DFT results

| formula | symmetry | case | functional | result |
|---|---|---|---|---|
| Sr₃Ir₂Ge₄ | C2/m, #12 | 193Ir Mössbauer spectroscopy | r2SCAN | Mössbauer quadrupole splitting of iridium -3.71 mm/s; iridium electric field gradient (V_zz) -23.2 ×10²¹ V/m²; EFG asymmetry (Ir) 0.48 |
| film of cubic GeTe(100) on tetragonal Pb₂ZrTiO₆(110) [perovskite (100)] | - | - | r2SCAN+rVV10 with HSE06 band edges | valence band offset (GeTe relative to Pb₂ZrTiO₆) 2.64 eV; conduction band offset (GeTe relative to Pb₂ZrTiO₆) -0.21 eV |
| SrAg₂AsS₄ | I222, #23 | - | r2SCAN | NN As–S separation 2.33 angstrom; NN Ag–S separation 2.48 angstrom; NN Sr–S separation 3.17 angstrom |
| CrCoIr2 | Cmcm | - | r2SCAN | iridium electric field gradient (V_zz) 7.91 ×10²¹ V/m²; EFG asymmetry (Ir) 0.67; Ir quadrupolar coupling constant C_Q (absolute value) 156 MHz; highest nuclear quadrupole resonance frequency of iridium 83.7 MHz |
| Ba₆CuAu | P3̄1c, #163 | - | r2SCAN | Cu quadrupolar coupling constant C_Q (absolute value) 3.43 MHz; highest nuclear quadrupole resonance frequency of copper 1.71 MHz; gold electric field gradient (V_zz) 2.28 ×10²¹ V/m²; EFG asymmetry (Au) 0.00; Au quadrupolar coupling constant C_Q (absolute value) 30.1 MHz; highest nuclear quadrupole resonance frequency of gold 15.1 MHz |
| Zr₂AuZn₂ | C2/m, #12 | - | r2SCAN | gold electric field gradient (V_zz) 29.5 ×10²¹ V/m²; EFG asymmetry (Au) 0.12; Au quadrupolar coupling constant C_Q (absolute value) 390 MHz; highest nuclear quadrupole resonance frequency of gold 196 MHz |
| cubic SrFeO₃ | - | - | r2SCAN | T_Curie 429 K; mean-field ordering temperature 816 K; T_CW 816 K |
| Cs₂LiIrBr₆ | P3̄m1, #164 | 193Ir Mössbauer spectroscopy | r2SCAN+rVV10 | Mössbauer quadrupole splitting of iridium 0.05 mm/s; iridium electric field gradient (V_zz) 0.34 ×10²¹ V/m²; EFG asymmetry (Ir) 0.00 |